We ran r2SCAN on a free-standing 3.02 nm thick (0001) film of MoP (P-6m2) (19 atomic layers, both faces Mo-terminated, with 5.5 O atoms/nm² adsorbed in an ordered layer on the top face, 300 K, current along [11-20], by projection on atomic spheres) and found that its ballistic conductance fraction on the O adatoms is 0.4 %, its proportion of the total ballistic conductance G$_{bal}$ in atomic plane 1 from the top (a plane of molybdenum) is 8.8 %, its proportion of the total ballistic conductance G$_{bal}$ in atomic plane 2 from the top (a plane of phosphorus) is 0.2 %, its proportion of the total ballistic conductance G$_{bal}$ in atomic plane 3 from the top (a plane of molybdenum) is 10.6 %, its proportion of the total ballistic conductance G$_{bal}$ in atomic plane 4 from the top (a plane of phosphorus) is 0.4 % and its proportion of the total ballistic conductance G$_{bal}$ in atomic plane 5 from the top (a plane of molybdenum) is 9.1 %.